{"formula": "LaMgY", "sg": "I4mm, No. 107", "case": "(100) surface, 9.4 Å slab", "xc": "GGA-PBEsol", "computed band gap [eV]": 0.00}
{"formula": "AlCa2Si", "sg": "Amm2, No. 38", "case": "(010) surface, 19.9 Å slab", "xc": "SG4", "remark": "doubtful: it includes the strain energy of another functional's geometry", "surface energy [J m-2]": 0.99}
{"formula": "In2NiY", "sg": "Cmcm, No. 63", "case": "(001) surface, 14.5 Å slab", "xc": "HSE", "average DOS within approximately ±0.2 eV of the Fermi level [states/eV per atom]": 0.561}
{"formula": "C4Nb3Ti5", "sg": "Cm, No. 8", "case": "neutral missing Ti atom (v_Ti) (site 1 of 4), supercell size: 24 atoms, reference: pure elements", "xc": "r²SCAN", "ΔEf [eV]": 4.52}
{"formula": "Co3Cu2RuTi6", "sg": "P4mm, No. 99", "case": "Ru-site Ag (Ag_Ru), 1 out of 4", "xc": "GGA-PBEsol", "remark": "doubtful: two programs disagree under PBEsol", "total spin magnetic moment of the cell [μ_B]": 2.089}
{"formula": "ferroelectric RDP (H2O4PRb)", "case": "O-site N (N_O) (next to 1 H and 1 P), 1 out of 16", "xc": "WC", "remark": "doubtful: it includes the strain energy of another functional's geometry", "substitutional energy [eV]": 4.73}
{"formula": "F4NaV", "sg": "P2_1/c, No. 14", "case": "F-site O (O_F) (site 3 of 4), 1 out of 32", "xc": "HSE", "computed E_gap (HOMO-LUMO) [eV]": 2.125, "total spin magnetic moment of the cell [μ_B]": 15, "maximum spin magnetic moment on a single atom [μ_B]": 1.625}
{"formula": "TiTaMo3", "sg": "Fmm2", "case": "(010) surface, 4.5 Å film", "xc": "GGA-PBEsol", "average DOS within approximately ±0.2 eV of the Fermi level [states/eV per atom]": 1.101}
{"formula": "Rh3Ti", "sg": "Pm-3m, No. 221", "xc": "MS-B86bl", "average DOS within approximately ±0.4 eV of the Fermi level [states/eV per atom]": 0.844}
{"formula": "AuCu2Zn", "sg": "I-4m2", "case": "(100) surface, 9.4 Å film", "xc": "HSEsol", "vacuum work function [eV]": 4.46}
{"formula": "SrAuP", "sg": "P-6m2", "xc": "GGA-PBEsol", "formation enthalpy [eV per atom]": -0.95}
{"formula": "La2MgNi3Sb4", "sg": "P-4m2, No. 115", "case": "neutral missing La atom (v_La), supercell size: 30 atoms, reference: pure elements", "xc": "LDA", "remark": "doubtful: it includes the strain energy of another functional's geometry", "ΔEf [eV]": 3.56}
{"formula": "Mo4Ta4W3", "sg": "C2/m, No. 12", "case": "(110) surface, 13.3 Å slab", "xc": "r²SCAN+SOC", "computed band gap [eV]": 0.00}
{"formula": "IrNbSr", "sg": "P4/nmm, No. 129", "xc": "PET-OMat-S (machine-learned potential)", "bulk modulus B [GPa]": 54}
{"formula": "Zr4V3N7", "sg": "R3m", "xc": "MACE-MPA-0 (machine-learned potential)", "bulk modulus B [GPa]": 234}
{"formula": "BaK2MnO8V2", "sg": "P-3m1, No. 164", "case": "neutral Mn-on-vanadium antisite (Mn_V), 28 atoms per supercell", "xc": "HSE", "avg. 1NN radial relaxation around the defect (+ outward, − inward) [Å]": -0.013, "maximum atomic displacement in the host lattice [Å]": 0.035}